Simulation summary

formula & space group & method & remark & result \\
\hline
GaCu$_{3}$Ba$_{4}$ & Pmm2 & DFT-r2SCAN & - & reflectance trough wavelength 430 nm; reflectance at the dip 39 % \\
Cd$_{2}$AgBaF$_{8}$ & P-1 & DFT-HSE06 & - & calculated minimum vertical gap between the valence and conduction bands 3.10 eV \\
MnNiCuSe$_{3}$ & P2$_{1}$/m & r2SCAN+rVV10 & - & net magnetization 0.41 μB per atom \\
ordered Hf$_{0.5}$Ti$_{0.5}$Al & P4/mmm & DFT-r2SCAN & metallic, and in good metals electrons carry most of the heat & κ$_{el}$ at 300 K from the Wiedemann–Franz relation 40 W/(m·K); ratio of bulk modulus to shear modulus 1.56; longitudinal sound velocity v$_{L}$ 5.62 km s⁻¹; S-wave velocity V$_{S}$ 3.30 km s⁻¹; average acoustic velocity 3.66 km s⁻¹; characteristic Debye temperature Θ 421 K; lower limit of lattice thermal conductivity 1.0 W/(m·K) \\
CaPaP$_{2}$O$_{8}$ & P-1 & DFT-HSE06 & - & calculated VBM–CBM gap 3.11 eV \\
Pt$_{6}$TiSc$_{5}$ & Immm & DFT-r2SCAN & - & plasma energy ħω_p 5.21 eV; rms Fermi velocity ⟨v_F²⟩^(1/2) 5.14 ×10⁵ m/s; resistivity–mean free path product (ρλ) 9.98 ×10⁻¹⁶ Ω m²; lowest plasma frequency ω$_{p}$ 4.44 eV; max. plasma freq. 5.72 eV; ρλ product along the best axis 8.47 ×10⁻¹⁶ Ω m² \\
AuCu$_{3}$Pd$_{2}$ & P4/mmm & DFT-r2SCAN & - & CIE L* 83; redness (a*) 1; CIELAB b* 6; C*$_{ab}$ 6 \\
In$_{2}$AuLiSe$_{4}$ & I-42m & r2SCAN+rVV10 & - & formation energy relative to the convex hull 63 meV atom⁻¹; atomization energy per atom 3.37 eV/atom; density 5.92 g/cc; DFT+SOC formation energy -0.669 eV/atom \\
TlPr & Pm-3m & DFT-r2SCAN & - & plasma energy ħω_p 3.53 eV; rms Fermi velocity ⟨v_F²⟩^(1/2) 4.77 ×10⁵ m/s; resistivity–mean free path product (ρλ) 27.1 ×10⁻¹⁶ Ω m² \\
Sn$_{2}$Ni$_{3}$Hf$_{2}$ & R3m & DFT-r2SCAN & - & density of states at the Fermi level with spin-orbit coupling 0.40 per eV per atom \\
Zn$_{2}$Cu$_{5}$Ti & I4/mmm & DFT-r2SCAN & - & interband ε$_{2}$ averaged over 800–2500 nm 38 \\
Ca3Pd4As4 & Pmmm & DFT-r2SCAN & - & Ca 3d partial density of states at the Fermi level per eV per Ca atom 0.19; Pd 4d partial density of states at the Fermi level per eV per Pd atom 0.30; As 4s partial density of states at the Fermi level per eV per As atom 0.027; As 4p partial density of states at the Fermi level per eV per As atom 0.40 \\
GaZn$_{2}$Rh$_{4}$Ge & P4/mmm & DFT-r2SCAN & - & ε$_{2}$^inter(0.5 eV) 13; ε$_{2}$^inter(0.75 eV) 15; ε$_{2}$^inter(1 eV) 18; ε$_{2}$^inter(1.25 eV) 22; ε$_{2}$^inter(1.5 eV) 21; ε$_{2}$^inter(2 eV) 18 \\
TiZr$_{5}$ & P-62m & DFT-r2SCAN & - & per-atom electron population of the occupied Zr(4d) states 3.1; E$_{F}$-referenced center of mass of the occupied Zr 4d partial DOS -1.56 eV; per-atom electron population of the occupied Ti(3d) states 2.7; E$_{F}$-referenced center of mass of the occupied Ti 3d partial DOS -1.22 eV \\
Ba2LuSbO6 & Fm-3m & DFT-r2SCAN & - & linear pressure coefficient of E$_{g}$ 79.2 meV/GPa; calculated band-gap deformation potential dE_g/d ln V -11.8 eV; calculated change in the smallest direct energy gap per unit volumetric strain -11.8 eV; bulk modulus of elasticity 149 GPa \\
Cu$_{4}$Ni$_{3}$Hf$_{2}$ & C2/m & DFT-r2SCAN & - & CIE L* 80; redness (a*) 2; CIELAB b* 4; C*$_{ab}$ 4 \\
Sn$_{3}$Ga$_{4}$MgBa$_{2}$ & P-4m2 & DFT-r2SCAN & - & width of the hyperbolic frequency range 0.09 eV; interband ε$_{2}$ averaged over 800–2500 nm 33 \\
Al$_{2}$ZnIr$_{2}$NiHf$_{3}$ & Amm2 & DFT-r2SCAN & - & calculated E$_{g}$ (with SOC) 0.00 eV \\
Fe$_{3}$CrZr$_{2}$ & P6$_{3}$/mmc & DFT-r2SCAN & - & zirconium electric field gradient (V$_{zz}$) -1.97 ×10²¹ V/m²; EFG asymmetry parameter η at the Zr site 0.00; size of the Zr NMR quadrupolar coupling C$_{Q}$ 8.40 MHz; maximum zirconium nuclear quadrupole resonance (NQR) frequency 2.52 MHz; chromium electric field gradient (V$_{zz}$) -2.13 ×10²¹ V/m²; EFG asymmetry parameter η at the Cr site 0.00 \\
SrMnPF & P4/nmm & DFT-r2SCAN & - & electron effective mass m* 2.90 m_e \\
RhGeTe & P2$_{1}$ & DFT-r2SCAN & - & hole effective mass perpendicular to the bc plane 0.29 m_e; effective hole mass along the crystallographic c axis 0.83 m_e; m$_{h}$* along b 1.0 m_e \\
ZnPtSrBa & R3m & r2SCAN+rVV10 & - & Re ε$_{r}$ at 633 nm wavelength -7.2; optical dielectric constant (imaginary part, 633 nm) 9.6 \\
Pu$_{2}$NaK$_{3}$O$_{6}$ & C2/m & DFT-r2SCAN & - & volume per atom 16.4 Å³/atom \\
Ba4PtAs & I4/mcm & DFT-r2SCAN & - & E$_{f}$ -0.86 eV/atom \\
C$_{8}$H$_{6}$ClF$_{3}$N$_{2}$O$_{4}$ & P-1 & r2SCAN+rVV10 & - & per-atom electron population of the occupied N(2p) states 3.6; normalized first moment of the occupied N 2p projected density of states about the VBM -6.76 eV; per-atom electron population of the occupied Cl(3p) states 1.4; normalized first moment of the occupied Cl 3p projected density of states about the VBM -8.08 eV; per-atom electron population of the occupied F(2p) states 5.1; normalized first moment of the occupied F 2p projected density of states about the VBM -6.29 eV \\
Al$_{2}$Sr$_{3}$Si$_{2}$ & Immm & DFT-r2SCAN & - & average net Bader charge per Sr atom 1.33 e; average net Bader charge per Al atom 0.40 e; average net Bader charge per Si atom -2.39 e \\
Ga$_{3}$Pt$_{2}$La$_{3}$ & P-62m & DFT-r2SCAN & - & DOS at E$_{F}$ 0.69 per eV per atom \\
ZrSr$_{2}$GeS$_{5}$ & Cmc2$_{1}$ & DFT-r2SCAN & - & per-atom electron population of the occupied Zr(4d) states 2.6; per-atom electron population of the occupied Ge(4s) states 1.9; normalized first moment of the occupied Ge 4s projected density of states about the VBM -6.82 eV; per-atom electron population of the occupied Ge(4p) states 1.8; per-atom electron population of the occupied S(3p) states 4.9; normalized first moment of the occupied S 3p projected density of states about the VBM -3.18 eV \\
Al$_{4}$Ga$_{3}$MgSr$_{2}$ & P-4m2 & DFT-r2SCAN & - & interband ε$_{2}$ averaged over 800–2500 nm 28 \\
Mg$_{2}$AcCa & Fm-3m & DFT-r2SCAN & - & Re ε$_{r}$ at 633 nm wavelength -5.3; optical dielectric constant (imaginary part, 633 nm) 17 \\
GdYAs2 & R-3m & r2SCAN+rVV10 & - & NN Y–As separation 2.91 Å; NN Gd–As separation 2.92 Å \\
K$_{2}$MoO$_{6}$P & Fmm2 & r2SCAN+U & - & volume per atom 14.2 Å³/atom \\